crystal, symmetry, system, functional, remark, result
Hf2TaC2N, P3m1, "(11-20) surface, 9.6 Å film", MACE-MPA-0 (machine-learned potential), -, surface energy 2.8 J/m²
SnTa3, No. 123, "Bi_Sn center, 1 in 8", r2SCAN+rVV10, -, substitution energy 1.4 eV
Al2SiS, No. 122, -, PET-OMat-S (machine-learned potential), -, elastic constant C44 44.92 GPa; Poisson's ratio (Hill average) 0.268; longitudinal speed of sound in a polycrystal 7.226 km/s; transverse speed of sound in a polycrystal 4.071 km/s; elastic Debye temperature 480.9 K
MnScF5, No. 15, -, r²SCAN, -, lattice constant a 8.844 Å; lattice constant b 6.440 Å; lattice constant c 7.736 Å
FeLuNO, No. 123, "(110)-oriented surface, 6.9 Å film", GGA-PBEsol, -, density of states within about 0.2 eV of the Fermi level 0.709 states/eV per atom; spin polarisation near the Fermi level -80.86 %; largest spin moment on one atom 3.413 μB
ScSeS, No. 2, "V_Se[0] center, 36-atom cell, from the pure elements", r2SCAN+D3(BJ), doubtful: it includes the strain energy of another functional's geometry, formation energy 0.4 eV
InTe, No. 225, "Zr_In center, 1 in 16", r²SCAN, -, substitution energy -1.1 eV
Al3Co2Ti3, No. 189, "V_Ti[0] center, 24-atom cell", LDA, -, density of states within about 0.4 eV of the Fermi level 0.733 states/eV per atom
AlAg14Mg, No. 38, -, AM05, doubtful, density of states within about 0.4 eV of the Fermi level 0.303 states/eV per atom
ordered Rb0.5Na0.5MgBi, No. 99, -, r²SCAN, -, lattice constant a 4.817 Å; lattice constant c 8.756 Å
Cr4N, No. 43, "(010)-oriented surface, 9.2 Å film", HSE06, -, work function 3.7 eV
Ti2HfN2, No. 71, "(010)-oriented surface, 4.1 Å film", r2SCAN+SOC, doubtful: it includes the strain energy of another functional's geometry, surface energy 2.0 J/m²
Zr3Fe2Si4, No. 12, "(010)-oriented surface, 3.9 Å film", r²SCAN, -, mean distance to the nearest neighbour 2.299 Å; distance between the film's outermost nuclei 2.483 Å; shortest distance between two atoms 2.177 Å
Zr4CSb2As, P-3m1, -, GGA-PBEsol, -, elastic constant C33 205.6 GPa; elastic constant C44 117.1 GPa; Poisson's ratio (Hill average) 0.336; longitudinal speed of sound in a polycrystal 5.146 km/s; transverse speed of sound in a polycrystal 2.556 km/s; elastic Debye temperature 317.4 K
GdCu2Si2, I4/mmm, "(100) surface, 4.0 Å film", PBEsol+SOC, -, "largest spin moment on one atom 6.719 μB; largest orbital moment on one atom, in size 0.113 μB"
HgCaBr2, No. 166, "(11-20)-oriented surface, 18.7 Å film", LDA, "doubtful: the cells may differ in a second way, such as a distortion that only some of them made, so their differences needn't come from the stated change", calculated smallest direct gap 1.700 eV